First-principles data

NbCd3, thin film exposing the (111) face, thickness ≈ 12 Å, Ag substituted for the outermost Cd / DFT (PBE) / work function 4.16 eV
W2FeB2 in Immm, (100) surface, 7.9 Å film / DFT (PBE) / work function 4.77 eV
rhombohedral GeIn2Te4 in R3m, two-dimensional crystal, 2L / r2SCAN+rVV10 (remark: doubtful) / work function 5.27 eV
nickel monoaluminide, thin film exposing the (110) face, with a thickness of about 12 Å / DFT (PBE) / work function 4.76 eV
orthorhombic W2MoSi6 in C222, (001) slab, 6.6 Å slab / rSCAN / work function 4.34 eV
Ni2Cu3 in R-3m, (10-11) surface, 4.3 Å film / DFT (r2SCAN) / work function 4.74 eV
tetragonal ordered Hf0.25Zr0.25Ti0.5N in I4/mmm, (100) slab, 4.4 Å slab / DFT (PBEsol) / work function 2.60 eV
InS, neutral In vacancy in a sheet, 36-atom cell / DFT (PBEsol) / work function 6.04 eV
rhombohedral SiTiN2 in R-3m, (11-20) slab, 6.9 Å slab / DFT (PBE) / work function 4.10 eV
orthorhombic LiSr2Ge3 in Pnnm, (010) slab, 5.9 Å slab / DFT (PBEsol) / work function 2.46 eV
HfZr3 in P-6m2, (11-20) surface, 6.4 Å film / RPBE / work function 3.12 eV
orthorhombic ordered BaGe0.5Si0.5 in Amm2, (010) slab, 5.0 Å slab / DFT (PBEsol) / work function 2.29 eV
rock-salt yttrium antimonide, (001) slab, 15.5 Å slab / DFT (PBE) / work function 4.13 eV
platinum ditelluride, phosphorus-on-tellurium substitution in a sheet, P doping level: 4.17% / DFT (LDA) / work function 4.79 eV
cubic sodium thallide in Pm-3m, (110) slab, 13.6 Å slab / DFT (PBE) / work function 3.03 eV
trigonal Ti2TaW3 in P3m1, (11-20) slab, 9.0 Å slab / DFT (PBEsol) / work function 4.71 eV
trigonal ZrTa2C3 in P-3m1, (10-10) slab, 5.5 Å slab / optB88-vdW / work function 4.88 eV
nickel monosilicide, thin film exposing the (001) face, with a thickness of about 8 Å / DFT (PBE) / work function 4.41 eV
NiSi2 in Fm-3m, (111) surface, 18.7 Å film / RPBE / work function 4.37 eV; vs expt.: NiSi2 (Fm-3m): work function = 5.03 eV
aluminum, thin film exposing the (111) face, thickness ≈ 12 Å, Sn substituted for the outermost Al / PBE+D3 / work function 3.86 eV
hexagonal PaPt3 in P6_3/mmc, (0001) slab, 7.5 Å slab / DFT (PBEsol) / work function 4.28 eV
cerium monotelluride, thin film exposing the (001) face, thickness ≈ 12 Å, N substituted for the outermost Te / DFT (PBEsol) / work function 1.82 eV
Ni in Fm-3m, (311) surface, 11.4 Å film / DFT (PBE) / work function 4.26 eV; vs expt.: Ni (Fm-3m): work function = 5.1 eV (measured in UHV)
tetragonal MnFePtCo in P4mm, (110) slab, 4.1 Å slab / DFT (r2SCAN) / work function 4.74 eV